With r2SCAN meta-GGA, we obtain for MgZr2Co2 (Immm) a V/N of 16.9 Å³ per atom.